Calculated properties

With HSE, we obtain for the (11-20) surface of BaNiO3 (space group P63mc) (11.2 Å film) an electron affinity χ of 3.7 eV.
With DFT-LDA, we obtain for a 2D slab of In$_3$BiTe$_6$ (space group P2$_1$/m) (1 layer thick) an electron affinity χ of 4.6 eV.
Calculations on the (11-20) surface of Hf3N4 (space group R-3m) (8.5 Å film) with r2SCAN+D3(BJ) yield an electron affinity χ of 2.3 eV.
With GGA-PBEsol, we obtain for a (010)-oriented VCsCl$_6$ surface (space group C2/m) (thickness t = 6.9 Å) an electron affinity χ of 6.1 eV.
Calculations on a (11-20)-oriented Al$_5$PAsSb$_3$ surface (space group R3m) (thickness t = 6.3 Å) with r²SCAN yield an electron affinity χ of 4.9 eV.
Calculations on a (11-20)-oriented IrNaRb$_2$Br$_6$ surface (space group P-3m1) (thickness t = 11.0 Å) with HSE yield an electron affinity χ of 3.3 eV.
Calculations on a (001)-oriented SiN$_2$ surface (space group Pa-3) (thickness t = 6.7 Å) with WC yield an electron affinity χ of 2.7 eV.
With r²SCAN, we obtain for a (10-10)-oriented LuNaO$_2$ surface (space group R-3m) (thickness t = 9.5 Å) an electron affinity χ of 2.3 eV.
With DFT-LDA, we obtain for a (110)-oriented TcSrO$_3$ surface (space group C2/m) (thickness t = 10.4 Å) an electron affinity χ of 3.4 eV.
With GGA-PBEsol, we obtain for a (11-20)-oriented VMnTlCl$_6$ surface (space group P312) (thickness t = 9.5 Å) an electron affinity χ of 5.3 eV.
With r²SCAN, we obtain for the (010) surface of Cu2ZnSiO4 (space group C2/m) (7.0 Å film) an electron affinity χ of 3.6 eV.
Calculations on a (11-20)-oriented layered RhLiO$_2$ surface (space group R-3m) (thickness t = 9.1 Å) with rSCAN yield an electron affinity χ of 4.4 eV.
Calculations on a (100)-oriented SnCd$_2$SiAs$_4$ surface (space group I-4) (thickness t = 6.0 Å) with HSE yield an electron affinity χ of 3.6 eV.
With r2SCAN+D4, we obtain for a 2D slab of In$_3$SeF$_7$ (space group P3m1) (2-layer-thick film) (remark: doubtful) an electron affinity χ of 4.4 eV.
With HSE, we obtain for a 2D slab of Ga$_6$In$_2$Se$_7$S an electron affinity χ of 3.7 eV.
Calculations on a slab cut parallel to the (010) plane of Cd$_4$MgSe$_5$ (approx. thickness: 9 Å, orientation: {110} (parent cubic basis)) with PBEsol+D3 yield an electron affinity χ of 4.2 eV.
With r²SCAN, we obtain for a (010)-oriented In$_3$SbS$_6$ surface (space group P2$_1$/m) (thickness t = 7.7 Å) an electron affinity χ of 4.2 eV.
Calculations on a neutral phosphorus antisite on the sulfur site in a sheet of CdAg$_2$P$_2$S$_6$ (33-atom supercell) with r2SCAN+D4 (remark: doubtful) yield an electron affinity χ of 5.5 eV.
With HSEsol, we obtain for vanadium replacing hafnium (next to 6 S) in a sheet of SnHf$_2$S$_5$Se (1 out of 6) an electron affinity χ of 5.9 eV.
Calculations on the (010) surface of ZnWO4 (space group P21/c) (11.7 Å film) with HISS yield an electron affinity χ of 4.5 eV.
With HSE, we obtain for Se substituting for S (next to 2 Te and 1 Zr) in a sheet of ZrTeS4 (1 in 48) (remark: doubtful: the cells may differ in a second way, such as a distortion that only some of them made, so their differences needn't come from the stated change) an electron affinity χ of 4.6 eV.
Calculations on a (010)-oriented SnSr$_2$O$_2$S$_2$ surface (space group C2/m) (thickness t = 9.5 Å) with GGA-PBEsol yield an electron affinity χ of 2.1 eV.
With HSE06+D3, we obtain for a sheet of GaSBr (space group Pmn21) (1 layer) an electron affinity χ of 3.9 eV.
With BEEF-vdW, we obtain for a (11-20)-oriented In$_5$N$_2$PAs$_2$ surface (space group R3m) (thickness t = 7.9 Å) an electron affinity χ of 4.8 eV.